We ran ωB97M-V/SMD//B3LYP-D4 with 12 explicit outer waters and a learned potential's vibrations on the aqueous conversion of [Cu(C4H4O4)(H2O)2]⁻ (seesaw, singlet, ligand bound by 2 carboxyl O) to [Cu(C4H5O4)(OH)]⁻ (linear, singlet, ligand bound by 1 carboxyl O, protonated at carboxyl O) (balanced by liquid water; ligand, in any protonation state: succinate) (remark: not checked against measurements; unsure by about 10 kJ/mol) and found that its standard Gibbs energy change at 25 °C is 38.0 kJ/mol.

When the aqueous conversion of [TaO(C7H4O3)(OH)2(H2O)]⁻ (distorted octahedral, singlet, ligand bound by 1 carboxyl O and 1 phenolic O) to [TaO(C7H4O3)(OH)2]⁻ (square pyramidal, singlet, ligand bound by 1 carboxyl O and 1 phenolic O) (balanced by liquid water; ligand, in any protonation state: salicylate) is calculated with PBE0-D3(BJ)/SMD//B3LYP-D4 with no outer waters (remark: not checked against measurements), the standard Gibbs energy change at 25 °C is 2.2 kJ/mol.

We ran r²SCAN-D4/SMD//B3LYP-D4 with no outer waters on the aqueous conversion of [TiO(C2H4O2)2(H2O)3]²⁺ (distorted octahedral, singlet, ligand bound by 2 carboxyl O, protonated at carboxyl O ×2) to [Ti(C2H3O2)(C2H4O2)(OH)(H2O)3]²⁺ (octahedral, singlet, ligand bound by 2 carboxyl O, protonated at carboxyl O) (balanced by liquid water; ligand, in any protonation state: acetate) (remark: not checked against measurements) and found that its standard Gibbs energy change at 25 °C is 0.5 kJ/mol.

We ran PBE0-D3(BJ)/SMD//B3LYP-D4 with no outer waters on the aqueous conversion of [Hf(H3SiO4)2(OH)4]²⁻ (octahedral, singlet, ligand bound by 2 O, protonated at O ×6) to [Hf(H2SiO4)(H3SiO4)(OH)3]²⁻ (octahedral, singlet, ligand bound by 3 O, protonated at O ×5) (balanced by liquid water; ligand, in any protonation state: silicate) (remark: not checked against measurements) and found that its standard Gibbs energy change at 25 °C is 16.8 kJ/mol.

When the aqueous conversion of [Ti(H3SiO4)2(OH)3(H2O)]⁻ (octahedral, singlet, ligand bound by 2 O, protonated at O ×6) to [Ti(H3SiO4)2(OH)3]⁻ (trigonal bipyramidal, singlet, ligand bound by 2 O, protonated at O ×6) (balanced by liquid water; ligand, in any protonation state: silicate) is calculated with r²SCAN-D4/SMD//B3LYP-D4 with no outer waters (remark: not checked against measurements), the standard Gibbs energy change at 25 °C is -6.4 kJ/mol.

We ran ωB97M-V/SMD//B3LYP-D4 with 12 explicit outer waters and a learned potential's vibrations on the aqueous conversion of [Cu(C6H5O3)(H2O)2] (tetrahedral, singlet, ligand bound by 1 carbonyl O and 1 phenolic O) to [Cu(C6H5O3)(H2O)] (T-shaped, singlet, ligand bound by 1 carbonyl O and 1 phenolic O) (balanced by liquid water; ligand, in any protonation state: maltolate) (remark: not checked against measurements; unsure by about 10 kJ/mol) and found that its standard Gibbs energy change at 25 °C is 8.0 kJ/mol.

When the aqueous conversion of [Ce(C3H2O4)3(H2O)2]³⁻ (distorted square antiprismatic, doublet, ligand bound by 6 carboxyl O) to [Ce(C3H2O4)3(H2O)]³⁻ (capped trigonal prismatic, doublet, ligand bound by 6 carboxyl O) (balanced by liquid water; ligand, in any protonation state: malonate) is calculated with ωB97M-V/SMD//B3LYP-D4 with no outer waters (remark: not checked against measurements), the standard Gibbs energy change at 25 °C is 1.2 kJ/mol.

We ran r²SCAN-D4/SMD//B3LYP-D4 with no outer waters on the aqueous conversion of [Sn(C6H5O2)(H2O)2]⁺ (distorted seesaw, singlet, ligand bound by 1 phenolic O and 1 phenolic OH, protonated at coordinated phenolic O) to [Sn(C6H5O2)(H2O)]⁺ (trigonal pyramidal, singlet, ligand bound by 1 phenolic O and 1 phenolic OH, protonated at coordinated phenolic O) (balanced by liquid water; ligand, in any protonation state: catecholate) (remark: not checked against measurements) and found that its standard Gibbs energy change at 25 °C is 16.5 kJ/mol.

We ran r²SCAN-D4/SMD//B3LYP-D4 with no outer waters on the aqueous conversion of [Co(SO4)(OH)(H2O)4] (octahedral, singlet, ligand bound by 1 sulfuryl O) to [Co(SO4)(OH)(H2O)3] (octahedral, quintet, ligand bound by 2 sulfuryl O) (balanced by liquid water; ligand, in any protonation state: sulfate) (remark: not checked against measurements) and found that its standard Gibbs energy change at 25 °C is 10.0 kJ/mol.

When the aqueous conversion of [Ge(H3SiO4)2(OH)4]²⁻ (octahedral, singlet, ligand bound by 2 O, protonated at O ×6) to [Ge(H2SiO4)(H3SiO4)(OH)3]²⁻ (trigonal bipyramidal, singlet, ligand bound by 2 O, protonated at O ×5) (balanced by liquid water; ligand, in any protonation state: silicate) is calculated with ωB97M-V/SMD//B3LYP-D4 with 12 explicit outer waters and a learned potential's vibrations (remark: not checked against measurements; unsure by about 10 kJ/mol), the standard Gibbs energy change at 25 °C is 18.0 kJ/mol.

We ran ωB97M-V/SMD//B3LYP-D4 with no outer waters on the aqueous conversion of [Pb(C4H5O6)(H2O)4]⁺ (roughly square pyramidal, singlet, ligand bound by 1 carboxyl O, protonated at alcohol O ×2 and carboxyl O) to [Pb(C4H5O6)(H2O)2]⁺ (pyramidal, with the ion at the apex, singlet, ligand bound by 1 alcohol OH and 1 carboxyl O, protonated at alcohol O, carboxyl O and coordinated alcohol O) (balanced by liquid water; ligand, in any protonation state: L-tartrate) (remark: not checked against measurements) and found that its standard Gibbs energy change at 25 °C is -1.6 kJ/mol.

We ran r²SCAN-D4/SMD//B3LYP-D4 with no outer waters on the aqueous conversion of [Ce(C2H5NO2)2(OH)2(H2O)4]²⁺ (dodecahedral, singlet, ligand bound by 2 carboxyl O, protonated at amine N ×2) to [CeO(C2H5NO2)2(H2O)3]²⁺ (octahedral, singlet, ligand bound by 2 carboxyl O, protonated at amine N ×2) (balanced by liquid water; ligand, in any protonation state: glycinate) (remark: not checked against measurements) and found that its standard Gibbs energy change at 25 °C is 29.7 kJ/mol.

We ran ωB97M-V/SMD//B3LYP-D4 with no outer waters on the aqueous conversion of [Cd(C3H4N2)2(H2O)4]²⁺ (octahedral, singlet, ligand bound by 2 ring N, protonated at ring N ×2) to [Cd(C3H4N2)2(H2O)3]²⁺ (trigonal bipyramidal, singlet, ligand bound by 2 ring N, protonated at ring N ×2) (balanced by liquid water; ligand, in any protonation state: pyrazole) (remark: not checked against measurements) and found that its standard Gibbs energy change at 25 °C is 7.5 kJ/mol.

When the aqueous conversion of [Sc(H3SiO4)(OH)(H2O)4]⁺ (octahedral, singlet, ligand bound by 1 O, protonated at O ×3) to [Sc(H3SiO4)(OH)(H2O)5]⁺ (pentagonal bipyramidal, singlet, ligand bound by 1 O, protonated at O ×3) (balanced by liquid water; ligand, in any protonation state: silicate) is calculated with PBE0-D3(BJ)/SMD//B3LYP-D4 with no outer waters (remark: not checked against measurements; a structure keeps a stray imaginary mode), the standard Gibbs energy change at 25 °C is 20.9 kJ/mol.

We ran ωB97M-V/SMD//B3LYP-D4 with 12 explicit outer waters and a learned potential's vibrations on the aqueous conversion of [Hf(C3H6NO3)(OH)3(H2O)] (octahedral, singlet, ligand bound by 1 alcohol O and 1 carboxyl O, protonated at amine N) to [Hf(C3H5NO3)(OH)2(H2O)2] (capped octahedral, singlet, ligand bound by 1 alcohol O, 1 amine N and 1 carboxyl O) (balanced by liquid water; ligand, in any protonation state: L-serinate) (remark: not checked against measurements; unsure by about 10 kJ/mol) and found that its standard Gibbs energy change at 25 °C is 5.0 kJ/mol.

When the aqueous conversion of [Hg(C3H4N2)2(H2O)2]²⁺ (roughly seesaw, singlet, ligand bound by 2 ring N, protonated at ring N ×2) to [Hg(C3H4N2)2(H2O)]²⁺ (T-shaped, singlet, ligand bound by 2 ring N, protonated at ring N ×2) (balanced by liquid water; ligand, in any protonation state: imidazole) is calculated with ωB97M-V/SMD//B3LYP-D4 with no outer waters (remark: not checked against measurements), the standard Gibbs energy change at 25 °C is -4.7 kJ/mol.

We ran r²SCAN-D4/SMD//B3LYP-D4 with no outer waters on the aqueous conversion of [Ba(C2H7O7P2)(H2O)6]⁺ (dodecahedral, singlet, ligand bound by 2 phosphoryl O, protonated at alcohol O and phosphoryl O ×3) to [Ba(C2H7O7P2)(H2O)5]⁺ (dodecahedral, singlet, ligand bound by 1 alcohol OH and 2 phosphoryl O, protonated at coordinated alcohol O and phosphoryl O ×3) (balanced by liquid water; ligand, in any protonation state: 1-hydroxyethane-1,1-diphosphonate) (remark: not checked against measurements) and found that its standard Gibbs energy change at 25 °C is 4.1 kJ/mol.

When the aqueous conversion of [TaO(C2H4NO2)2(OH)2]⁻ (pentagonal bipyramidal, singlet, ligand bound by 2 amine N and 2 carboxyl O) to [TaO(C2H4NO2)(C2H5NO2)(OH)3]⁻ (octahedral, singlet, ligand bound by 1 amine N and 1 carboxyl O, protonated at amine N) (balanced by liquid water; ligand, in any protonation state: glycinate) is calculated with PBE0-D3(BJ)/SMD//B3LYP-D4 with no outer waters (remark: not checked against measurements), the standard Gibbs energy change at 25 °C is 18.3 kJ/mol.

We ran r²SCAN-D4/SMD//B3LYP-D4 with no outer waters on the aqueous conversion of [Mn(CH2N5)(OH)(H2O)4] (distorted octahedral, sextet, ligand bound by 1 ring N) to [Mn(CH2N5)(OH)(H2O)2] (tetrahedral, sextet, ligand bound by 1 ring N) (balanced by liquid water; ligand, in any protonation state: 5-aminotetrazolate) (remark: not checked against measurements) and found that its standard Gibbs energy change at 25 °C is 2.7 kJ/mol.

When the aqueous conversion of [Co(C2H3O2)3(H2O)3]⁻ (octahedral, quartet, ligand bound by 3 carboxyl O) to [Co(C2H3O2)3(H2O)]⁻ (octahedral, quartet, ligand bound by 5 carboxyl O) (balanced by liquid water; ligand, in any protonation state: acetate) is calculated with LC-ωPBE-D3(BJ)/SMD//B3LYP-D4 with no outer waters (remark: not checked against measurements), the standard Gibbs energy change at 25 °C is -20.5 kJ/mol.

We ran LC-ωPBE-D3(BJ)/SMD//B3LYP-D4 with no outer waters on the aqueous conversion of [Sn(C2H7NO)(OH)(H2O)]⁺ (distorted seesaw, singlet, ligand bound by 1 alcohol OH and 1 amine N, protonated at coordinated alcohol O) to [Sn(C2H7NO)(OH)]⁺ (trigonal pyramidal, singlet, ligand bound by 1 alcohol OH and 1 amine N, protonated at coordinated alcohol O) (balanced by liquid water; ligand, in any protonation state: ethanolamine) (remark: not checked against measurements) and found that its standard Gibbs energy change at 25 °C is -1.0 kJ/mol.

When the aqueous conversion of [Co(C2H3O2)(OH)(H2O)4]⁺ (octahedral, singlet, ligand bound by 1 carboxyl O) to [Co(C2H3O2)(OH)(H2O)3]⁺ (octahedral, quintet, ligand bound by 2 carboxyl O) (balanced by liquid water; ligand, in any protonation state: acetate) is calculated with PBE0-D3(BJ)/SMD//B3LYP-D4 with no outer waters (remark: not checked against measurements), the standard Gibbs energy change at 25 °C is -21.3 kJ/mol.

We ran r²SCAN-D4/SMD//B3LYP-D4 with no outer waters on the aqueous conversion of [Bi(HSO4)(H2O)7]²⁺ (dodecahedral, singlet, ligand bound by 1 sulfuryl O, protonated at sulfuryl O) to [Bi(HSO4)(H2O)6]²⁺ (square antiprismatic, singlet, ligand bound by 2 sulfuryl O, protonated at sulfuryl O) (balanced by liquid water; ligand, in any protonation state: sulfate) (remark: not checked against measurements) and found that its standard Gibbs energy change at 25 °C is 9.3 kJ/mol.

When the aqueous conversion of [Hf(C6H5O3)(OH)(H2O)4]²⁺ (pentagonal bipyramidal, singlet, ligand bound by 1 carbonyl O and 1 phenolic O) to [Hf(C6H5O3)(OH)(H2O)5]²⁺ (dodecahedral, singlet, ligand bound by 1 carbonyl O and 1 phenolic O) (balanced by liquid water; ligand, in any protonation state: maltolate) is calculated with r²SCAN-D4/SMD//B3LYP-D4 with no outer waters (remark: not checked against measurements), the standard Gibbs energy change at 25 °C is 15.6 kJ/mol.